First-principles data

[RPBE//rev-vdW-DF2] SiBr2I/C54-TiSi2(111) (Si-terminated) (remark: the same calculation in rev-vdW-DF2 missed its lab check): formation energy referenced to gas-phase HBr, SiH4, HI and H2 = -2.15 eV
[optB88-vdW//rev-vdW-DF2] CF3 adsorbed on Rh(111) with an I precoverage of 4.0 nm⁻², 1.01 nm² cell (remark: the same calculation in rev-vdW-DF2 missed its lab check on clean surfaces): formation energy taking HF(g), CH4(g) and H2(g) as reference states = 1.91 eV, adsorption energy relative to that on the clean surface (positive = destabilized) = -0.06 eV
[HISS] interstitial O near the interface of HfO2/SiO2 on Si(001), 1.1 Å into the amorphous SiO2 from interface 1, the upper (001) face of Si against SiO2, bonded to 2 Si at charge 0, bonded to 2 Si at charge -2, Fermi level at the VBM of Si, against O2 molecules (remark: one site in one model; the defect moves or rebonds away from this site; not converged with the cell's size; its depth differs with its charge; not checked against measurements): formation energy of the -2 charge state = -1.58 eV
[DD-PBE0] fluorine interstitial in melt-quenched amorphous InGaZnO4 (270 K/ps), at a site where it rests at charge -1 as a fluoride ion, with F bonded to Ga at 1.97 Å, Ga at 2.03 Å, Fermi level at the conduction band minimum, against ½F2 (remark: a learned potential made the glass; not checked against measurements; one site in one model): energy required to form the defect in charge state -1 = -3.92 eV
[optB88-vdW//rev-vdW-DF2] SiH3 adsorbed on the Ru(0001) surface with 2.5 preadsorbed acetylacetonate ligands per nm², 1.59 nm² cell, acac: acetylacetonate (remark: the same calculation in rev-vdW-DF2 missed its lab check on clean surfaces): ΔEf [SiH4(g)/H2(g) reference] = -2.08 eV
[optB88-vdW//rev-vdW-DF2] Mo(HI)NI3 adsorbed on Mo/N-terminated β-Mo2N(001) (remark: the same calculation in rev-vdW-DF2 missed its lab check; a bond is so stretched that an adsorbate may be little more than its pieces; close to its periodic image, so may depend on the cell's size; some starts fell apart, so it may be short-lived): E_form using solid Mo and HI, NH3 and H2 gases as references = -5.98 eV
[rev-vdW-DF2] CF3/Mo(110) adsorption system (remark: this method missed its lab check): formation energy taking HF(g), CH4(g) and H2(g) as reference states = 1.85 eV
[r2SCAN+rVV10//rev-vdW-DF2] Ni/Si-terminated NiSi(111) with adsorbed CH2C(N)N (remark: the same calculation in rev-vdW-DF2 missed its lab check): formation energy taking CH4(g), NH3(g) and H2(g) as reference states = 2.28 eV